Computed values

compound & space group & case & theory & remark & result \\
\hline
PbMg2SeTe2 & Imm2 & +2% uniaxial deformation along [010], cell otherwise fixed & BLYP+D3 & - & strain energy per atom 2.446 meV atom⁻¹; uniaxial stress (tension positive) 1.085 GPa \\
Zn2HfSnO6 & R3 & +2% biaxial strain in the (0001) plane & MACE-MPA-0 (machine-learned potential) & doubtful & strain energy per atom 9.449 meV atom⁻¹; mean in-plane normal stress in the tension-positive convention 6.330 GPa \\
rubidium lead oxide (Rb2PbO3) & Cmc2_1 & -3% (001) biaxial strain & GGA-PBE & - & strain energy per atom 10.36 meV atom⁻¹; mean in-plane normal stress in the tension-positive convention -2.640 GPa \\
TiO2-II & Pbcn & +2.4% biaxial strain in (010), no Poisson relaxation & PET-OMat-S (machine-learned potential) & - & strain energy per atom 18.00 meV atom⁻¹; mean in-plane normal stress in the tension-positive convention 10.95 GPa \\
anatase-type ZrO2 & - & +3% (001) biaxial strain & PET-OMat-S (machine-learned potential) & - & strain energy per atom 20.53 meV atom⁻¹; mean in-plane normal stress in the tension-positive convention 7.335 GPa \\
chalcopyrite ZnGeAs2 & - & +1.5% (001) biaxial strain & GGA-PBEsol & - & strain energy per atom 3.072 meV atom⁻¹; mean in-plane normal stress in the tension-positive convention 1.487 GPa \\
lanthanum yttrium oxide (LaYO3) & P3m1 & +1.2% (0001) biaxial strain & PET-OMat-S (machine-learned potential) & - & strain energy per atom 3.261 meV atom⁻¹; mean in-plane normal stress in the tension-positive convention 2.766 GPa \\
ordered Ga0.5Al0.5P & R3m & -1.5% (11-20) biaxial strain & PET-MAD-S 1.6 (machine-learned potential) & - & strain energy per atom 4.834 meV atom⁻¹; mean in-plane normal stress in the tension-positive convention -2.626 GPa \\
thortveitite-type Mg2As2O7 & - & +1.6% uniaxial deformation along [100], cell otherwise fixed & GGA-PBEsol & - & strain energy per atom 1.106 meV atom⁻¹; uniaxial stress (tension positive) 2.293 GPa \\
ordered LiGa0.5Al0.5O2 & C2/m & +2% (001) biaxial strain & GGA-PBE & - & strain energy per atom 4.767 meV atom⁻¹; mean in-plane normal stress in the tension-positive convention 4.387 GPa \\
alpha-WP2 & - & uniaxially strained by -1.5% along [010] & PET-MAD-S 1.6 (machine-learned potential) & - & strain energy per atom 2.581 meV atom⁻¹; uniaxial stress (tension positive) -3.805 GPa \\
SmLaSb2Te2 & P4mm & -1.5% (100) biaxial strain & PET-OMat-S (machine-learned potential) & - & strain energy per atom 3.942 meV atom⁻¹; mean in-plane normal stress in the tension-positive convention -1.396 GPa \\
BSb & - & sheet, biaxially strained in plane by +3.6% & r²SCAN & - & strain energy per atom 57.33 meV atom⁻¹; mean normal membrane stress (tension positive) 3.987 N/m \\
cobalt nickel silicide (Co2Ni3Si10) & Immm & +2.4% uniaxial deformation along [010], cell otherwise fixed & MACE-MPA-0 (machine-learned potential) & - & strain energy per atom 5.272 meV atom⁻¹; uniaxial stress (tension positive) 5.165 GPa \\
tin lead oxide (SnPbO3) & Amm2 & -3.6% (001) biaxial strain & DFT-LDA & doubtful & strain energy per atom 35.54 meV atom⁻¹ \\
Ga3P2As & P3m1 & +2.25% uniaxial deformation along [0001], cell otherwise fixed & GGA-PBEsol & - & strain energy per atom 5.191 meV atom⁻¹; uniaxial stress (tension positive) 3.477 GPa \\
chromium platinum oxide (CrPtO2) & C2/m & -1% (010) biaxial strain & GGA-PBEsol & - & strain energy per atom 3.358 meV atom⁻¹; mean in-plane normal stress in the tension-positive convention -4.932 GPa \\
ordered In0.75Al0.25P0.5Sb0.5 & R3m & uniaxially strained by +1% along [11-20] & SevenNet-l3i5+D3(BJ) (machine-learned potential) & - & strain energy per atom 0.453 meV atom⁻¹; uniaxial stress (tension positive) 0.518 GPa \\
Li3SbO4 & I4/mmm & +2.4% (001) biaxial strain & PET-OMAD-S (machine-learned potential) & - & strain energy per atom 9.753 meV atom⁻¹; mean in-plane normal stress in the tension-positive convention 6.623 GPa \\
C & - & sheet, +0.75% in-plane uniaxial strain perpendicular to the shortest lattice vector & SCC-DFTB+LJ (tight binding) & - & strain energy per atom 1.802 meV atom⁻¹; in-plane uniaxial stress (+ tensile, − compressive) 2.891 N/m \\
ordered Hf0.5Zr0.5Cl4 & P2 & +3% (001) biaxial strain & PBE+D3(BJ) & - & strain energy per atom 3.759 meV atom⁻¹; mean in-plane normal stress in the tension-positive convention 0.815 GPa \\
vanadium tantalum niobium sulfide (VTa2NbS8) & Pmmm & -2% (001) biaxial strain & PET-OMat-S (machine-learned potential) & - & strain energy per atom 13.78 meV atom⁻¹; mean in-plane normal stress in the tension-positive convention -5.842 GPa \\
ordered Ge0.5Si0.5O2 & C2 & +1.5% biaxial strain in (001), no Poisson relaxation & GGA-PBE & - & strain energy per atom 1.042 meV atom⁻¹; mean in-plane normal stress in the tension-positive convention 1.028 GPa \\
Fe2Pt3 & R-3m & -1.5% biaxial strain in the (0001) plane & DFT-LDA & doubtful & strain energy per atom 6.483 meV atom⁻¹ \\